Calculated properties

Crystal & Space group & Case & Theory & Work function Φ [eV] \\
\hline
Ti2CN & R-3m & (11-20) face, 6.0 Å thick & DFT-r2SCAN & 3.58 \\